[PBE+D3(BJ)] Mo3VS8 (P-6m2), -1.5% biaxial strain in the (0001) plane: perpendicular strain ε⊥ along the (0001) normal = 0.557 %
[PBEsol] Ga8P3NAs4 (No. 160), (0001)-plane biaxial strain: +1.5%: perpendicular strain ε⊥ along the (0001) normal = -0.695 %
[PBE+D3(BJ)] mitrofanovite Pt3Te4 (No. 166), (0001)-plane biaxial strain: +1%: perpendicular strain ε⊥ along the (0001) normal = -1.155 %
[PBE+D3(BJ)] Bi3Te2S (P-3m1), -1.6% biaxial strain in the (0001) plane: perpendicular strain ε⊥ along the (0001) normal = 1.918 %
[LDA] alpha-trisilicon tetranitride, (0001)-plane biaxial strain: +2.4%: perpendicular strain ε⊥ along the (0001) normal = -1.294 %
[r2SCAN] Zn6CdSe3Te4 (No. 160), (0001)-plane biaxial strain: +2%: perpendicular strain ε⊥ along the (0001) normal = -1.195 %
[PBE] KSn4P3O12 (R3c), +1.2% biaxial strain in the (0001) plane: perpendicular strain ε⊥ along the (0001) normal = -0.467 %
[PBE+D3(BJ)] BiAlO3 (No. 148), (0001)-plane biaxial strain: +1.2% (remark: doubtful: the reference from which the result counts may be unsound): perpendicular strain ε⊥ along the (0001) normal = -3.586 %
[PBE] CrFeO3 (R3c), +1% biaxial strain in the (0001) plane: perpendicular strain ε⊥ along the (0001) normal = -0.991 %
[PBE] BAlSb2 (No. 160), (0001)-plane biaxial strain: -1%: perpendicular strain ε⊥ along the (0001) normal = 0.406 %
[PBE] EuSnN2 (P3m1), +0.8% biaxial strain in the (0001) plane: perpendicular strain ε⊥ along the (0001) normal = -0.988 %
[PBE] yttrium monotelluride (No. 187), (0001)-plane biaxial strain: +1.5%: perpendicular strain ε⊥ along the (0001) normal = -0.948 %
[PBEsol] In2Al3P3As2 (R3m), +2.4% biaxial strain in the (0001) plane: perpendicular strain ε⊥ along the (0001) normal = -1.320 %
[r2SCAN] hcp La (P63/mmc), +0.8% biaxial strain in the (0001) plane: perpendicular strain ε⊥ along the (0001) normal = -0.411 %
[PBE+D3(BJ)] Ga2TeSe (No. 164), (0001)-plane biaxial strain: +1%: perpendicular strain ε⊥ along the (0001) normal = -0.579 %
[PBEsol] W2Rh2C (R-3m), -1.5% biaxial strain in the (0001) plane: perpendicular strain ε⊥ along the (0001) normal = 1.179 %
[PBE+D3(BJ)] As8Te9 (No. 166), (0001)-plane biaxial strain: -0.5%: perpendicular strain ε⊥ along the (0001) normal = 0.560 %
[PBE] Ni4GeSi3 (No. 146), (0001)-plane biaxial strain: -0.5%: perpendicular strain ε⊥ along the (0001) normal = 0.555 %
[PBE+D3(BJ)] SnSSe (P-3m1), +1.5% biaxial strain in the (0001) plane: perpendicular strain ε⊥ along the (0001) normal = -1.624 %
[PBEsol] LiAlPI (P63mc), -1% biaxial strain in the (0001) plane: perpendicular strain ε⊥ along the (0001) normal = 0.364 %
[PBEsol] LiSr3IrO6 (R-3c), -0.5% biaxial strain in the (0001) plane: perpendicular strain ε⊥ along the (0001) normal = 0.332 %
[PBEsol] AlVO3 (No. 148), (0001)-plane biaxial strain: -1.5%: perpendicular strain ε⊥ along the (0001) normal = 1.225 %
[PBEsol] rhenium(VI) oxide (No. 182), (0001)-plane biaxial strain: -3%: perpendicular strain ε⊥ along the (0001) normal = 2.226 %
[PBE] calcite-type gallium orthoborate, (0001)-plane biaxial strain: +3%: perpendicular strain ε⊥ along the (0001) normal = -2.026 %